Task: estimate the r²SCAN result for Ag<sub>2</sub>CuSiS<sub>4</sub> (No. 82).
Answer: spontaneous magnetization 0.067 T and spin polarisation P(E<sub>F</sub>) -42 %

Task: estimate the r²SCAN result for Pt<sub>5</sub>GaP (No. 123).
Answer: zz component of the Ga electric-field-gradient tensor in its principal axis system 0.79 ×10²¹ V/m², asymmetry parameter of the electric field gradient at Ga 0.00, magnitude of the Ga quadrupole coupling constant 3.26 MHz, frequency of the uppermost Ga NQR line 1.63 MHz, zz component of the P electric-field-gradient tensor in its principal axis system 0.96 ×10²¹ V/m² and asymmetry parameter of the electric field gradient at P 0.00

Q: What does r²SCAN give for Zr5MnBi3 (P-62m)?
A: The electron occupation of the 6p subshell per bismuth atom is 3.5 and the mean energy of the filled bismuth 6p states measured from the Fermi level is -3.64 eV.

Task: estimate the r2SCAN+rVV10 result for La<sub>5</sub>SeS<sub>4</sub> (No. 71).
Answer: worst-axis ρ<sub>0λ</sub> 13.6 ×10⁻¹⁶ Ω m²

Q: What does r²SCAN give for ScCoGe (Pnma)?
A: The modulus of rigidity (G) is 77.1 GPa, the E-modulus is 190 GPa, the Poisson's coefficient ν is 0.23, the D<sub>calc</sub> is 6.34 g/cm^3, the bulk modulus (K) is 116 GPa and the elastic anisotropy index Aᵁ is 0.20.

Task: estimate the r²SCAN result for Ca2Pd6Ge (R-3m).
Answer: mean atomic volume 17.9 Å3/atom

Task: estimate the r²SCAN result for SrLa(BO<sub>3</sub>)<sub>2</sub> (No. 15).
Answer: ⟨V<sub>Bader</sub>⟩(Sr) 17.4 Å3, ⟨V<sub>Bader</sub>⟩(La) 18.4 Å3, ⟨V<sub>Bader</sub>⟩(B) 1.6 Å3 and ⟨V<sub>Bader</sub>⟩(O) 16.5 Å3

Q: What does r2SCAN+rVV10 give for Rb2Ag2USe4 (C2/m)?
A: The hole effective mass along b is 0.70 m₀ and the hole effective mass at 25° from [101] is 47 m₀.

Q: What does r2SCAN+rVV10 shifted to the HSE06 gap give for K4Au2IBr (P2/m)?
A: The zero-frequency electronic refractive index is 1.94, the electronic contribution to the dielectric constant is 3.76, the optical constant n at 589 nm is 2.06, the long-wavelength birefringence is 0.030, the double refraction for 589 nm light is 0.065 and the Abbe number is 9.5.

Q: What does r²SCAN give for Ba<sub>2</sub>InIrO<sub>6</sub> (No. 12)?
A: The mean Bader charge on barium atoms is 1.61 e, the mean Bader charge on indium atoms is 1.96 e, the mean Bader charge on iridium atoms is 2.01 e and the mean Bader charge on oxygen atoms is -1.20 e.

Q: What does r²SCAN give for lithium metaperiodate (LiIO<sub>4</sub>) (No. 14)?
A: The energy separation between the two highest valence bands is 0.00 eV.

Task: estimate the r²SCAN result for Ca<sub>2</sub>MgGa<sub>3</sub> (No. 8).
Answer: unscreened Drude plasma energy 3.63 eV, minimum Drude plasma frequency over polarization directions 2.59 eV, ħω of the lowest plasmon 12.36 eV, solar energy absorption of an opaque layer 43 %, daylight transmittance of a 10 nm film 16 % and hyperbolic window width 0.00 eV

Q: What does r²SCAN give for CaRhP (No. 109) (remark: metallic, and in good metals electrons carry most of the heat)?
A: The Wiedemann–Franz estimate of κ<sub>e</sub> at room temperature is 11 W m-1 K-1, the K/μ is 2.72, the P-wave velocity V<sub>P</sub> is 5.64 km/s, the transverse speed of sound is 2.80 km/s, the mean sound speed is 3.14 km/s, the Θ<sub>D</sub> is 350 K and the minimum lattice contribution to the thermal conductivity is 0.88 W m-1 K-1.

Task: estimate the r²SCAN result for Fe<sub>3</sub>Rh<sub>12</sub>Pt (No. 123).
Answer: unsigned on-site spin magnetic moment (Fe, w/ SOC) 3.36 μB

Task: estimate the r2SCAN shifted to the HSE06 gap result for Sr2Cu(OH)6 (No. 14).
Answer: optical absorption edge at 1 μm⁻¹ (direct transitions only) 4.43 eV, computed E<sub>onset</sub> − E<sub>g</sub> 0.05 eV, optical absorption edge at 10 μm⁻¹ (direct transitions only) 6.23 eV, direct contribution to the absorption coefficient at 589 nm 0.00 per μm and theoretical maximum power conversion efficiency of a 0.5 μm thick solar cell from direct absorption 0.0 %

Q: What does r²SCAN give for SrFeOS (P21/m)?
A: The mean atomic volume is 17.9 Å3/atom.